Q: What does ωB97M-V//r²SCAN+rVV10 give for the reaction N-AlMe(OiPr)* + NH2 → N-Al(NH2)(OiPr)* + Me (ligand's substitution by a radical; following N-H* + AlMe2(OiPr) → N-AlMe(OiPr)* + CH4; the grafted Al is bonded to one N and one NH2 of the surface) on AlN(10-10) with NH2 on every surface Al and H on every surface N, one per atom (0.93 nm² simulation cell) (remark: not checked against measurements)?
A: The forward reaction barrier from the adsorbed state is 1.30 eV, the transition-state energy relative to the separated reactants is 0.94 eV and the reverse barrier from the adsorbed products is 2.35 eV.

Task: estimate the HSE06-D3(BJ)//r²SCAN+rVV10 with a CCSD(T) cluster correction result for the etch step (*N)SiF3 + HF(g) → *NH + SiF4(g) (HF breaking the last Si-N back bond, with a neighbouring group of the surface as the proton's relay; once the site has reacted with 2 HF; the site also has a dative bond to *NH2) on β-Si3N4(10-10) surface with 4.5 NH2 groups and 4.5 NH groups per nm² (lateral cell size: 1.32 nm²) (remark: r2SCAN+rVV10 missed its lab check on barriers).
Answer: ΔE‡ relative to the adsorbed reactants 1.58 eV, transition-state energy relative to the separated reactants 0.83 eV, reverse barrier from the adsorbed products 1.68 eV and maximum energy increase from any state to any later state along the reaction path, counting desorption 1.58 eV

Q: What does HSE06-D3(BJ)//r²SCAN+rVV10 give for the reaction O-WCl4* + H2S → O-WCl3(SH)* + HCl (co-reactant's ligand exchange; following O-H* + WCl5 → O-WCl4* + HCl; the grafted W is bonded to one O and one OH of the surface) on α-cristobalite SiO2(101) with 4.9 single silanols per nm² (1.63 nm² cell) (remark: r2SCAN+rVV10 missed its lab check on barriers; the saddle may be that of another motion)?
A: The forward reaction barrier from the adsorbed state is 0.77 eV, the transition-state energy relative to the separated reactants is -0.20 eV, the reverse barrier from the adsorbed products is 0.02 eV and the energetic span δE, max(Ej − Ei) with state j after state i, desorption included is 0.87 eV.

Task: estimate the HSE06-D3(BJ)//r²SCAN+rVV10 result for the etch step CH3Cl(g) → CH3 (on 1 O) + Cl (on 1 Al), with the surface's O-Al and O-Al formed (CH3Cl breaking its C-Cl bond) on bare α-Al2O3(0001) (1.37 nm² cell) (remark: not checked against measurements).
Answer: intrinsic barrier from the adsorbed state 1.27 eV, transition-state energy relative to the separated reactants 0.27 eV and reverse activation energy 2.20 eV

Q: What does HSE06-D3(BJ)//r²SCAN+rVV10 with a ωB97M-V cluster correction give for the etch step (*Ge)GeH3 + HCl(g) → *GeH + GeH3Cl(g) (HCl breaking the last Ge-Ge back bond) on Ge(111) with a single hydrogen atom chemisorbed on each first-layer germanium atom (lateral cell size: 1.25 nm²) (remark: r2SCAN+rVV10 missed its lab check on barriers)?
A: The ΔE‡ relative to the adsorbed reactants is 1.70 eV, the transition-state energy relative to the separated reactants is 1.56 eV, the reverse barrier from the adsorbed products is 1.85 eV and the maximum energy increase from any state to any later state along the reaction path, counting desorption is 1.70 eV.

Task: estimate the HSE06-D3(BJ)//r²SCAN+rVV10 result for the ligand transfer F* + Zn(CH3)2 → CH3* + ZnF(CH3), which hands CH3 to a top Zr atom (originally bonded to 6 F) on β-ZrF4(-111) (1.80 nm² cell) (remark: r2SCAN+rVV10 missed its lab check on barriers).
Answer: intrinsic barrier from the adsorbed state 0.75 eV, transition-state energy relative to the separated reactants 0.18 eV, reverse barrier from the adsorbed products 0.01 eV and highest overall barrier between any state and a later state, with the desorption step counted 1.88 eV

Task: estimate the HSE06-D3(BJ)//r²SCAN+rVV10 result for the reaction O-H* + SiH3(NiPr2) → O-SiH3* + HNiPr2 (first ligand exchange) on bixbyite Y2O3(111) ALD starting surface with 3.1 bridging hydroxyls (OH) per nm² (1.94 nm² simulation cell) (remark: r2SCAN+rVV10 missed its lab check on barriers; a higher saddle may lie on the way).
Answer: forward reaction barrier from the adsorbed state 0.89 eV, transition-state energy relative to the separated reactants -0.71 eV and reverse barrier from the adsorbed products 0.54 eV

Q: What does PBE0-D3(BJ) on r²SCAN+rVV10 geometries give for the reaction Si-O + HCl → Si-Cl + H-O of one molecule with one Si-O bond in BPSG dielectric containing three boron and two phosphorus atoms per 14 silicon atoms (represented by Si28B6P4O75) (for the bond with the lowest-energy transition state found) (remark: barely checked against measurements; the glass is a bond-switching model; probably about 0.2 eV too low, to judge by coupled cluster on molecules; a higher saddle may lie on the way)?
A: The reaction barrier measured from the molecule's most stable state beside the bond is 1.37 eV.

Q: What does r²SCAN+rVV10 give for the reaction Ga(CH3)3(g) → Ga(CH3)2* + CH3* (dissociative adsorption; Ga(CH3)2 goes to the Ge atom and CH3 to the Sn atom) at neighbouring atoms of two dimers in one row (bare Ge and bare Sn) on otherwise H-covered Ge(001)-2×1 (2.56 nm² cell) (remark: this method missed its lab check on barriers; no saddle was found)?
A: The E_act, measured from the start of the reaction coordinate is 0.00 eV.

Q: What does HSE06-D3(BJ)//r²SCAN+rVV10 give for the reaction O-H* + HfCp(NMe2)3 → O-Hf(C5H5)(NMe2)2* + HNMe2 (first ligand exchange) on hydroxylated monoclinic ZrO2(-111), with 4.5 bridging OH per nm² (1.33 nm² cell) (remark: r2SCAN+rVV10 missed its lab check on barriers)?
A: The barrier height ΔE‡ referenced to the adsorbed reactant state is 0.31 eV, the transition-state energy relative to the separated reactants is -1.42 eV, the reverse barrier from the adsorbed products is 1.18 eV and the overall barrier height including desorption, max(Ej − Ei) over all states i and later states j is 0.31 eV.

Task: estimate the RPBE//r²SCAN+rVV10 result for the etch step *TaF3 + *F → TaF4(g) (the Ta is an adatom, and takes F from the terrace) on F-covered Ta(110) (0.8 F atoms per nm² on the terrace) (in-plane supercell area: 1.23 nm2) (remark: not checked against measurements; a higher saddle may lie on the way; its electronic state is in doubt).
Answer: activation energy Ea 0.48 eV

Q: What does rev-vdW-DF2//r²SCAN+rVV10 give for the reaction O-H* + O-Sn(NMe2)3* → (O)2Sn(NMe2)2* + HNMe2 (later ligand exchange; following O-H* + Sn(NMe2)4 → O-Sn(NMe2)3* + HNMe2; the grafted Sn is bonded to two O and one OH of the surface) on (001) surface of monoclinic HfO2, hydroxylated with 7.6 bridging OH per nm² (computational cell spanning 1.06 nm^2) (remark: r2SCAN+rVV10 missed its lab check on barriers)?
A: The energy barrier is 0.37 eV, the reverse barrier from the adsorbed products is 1.06 eV and the overall barrier height including desorption, max(Ej − Ei) over all states i and later states j is 1.08 eV.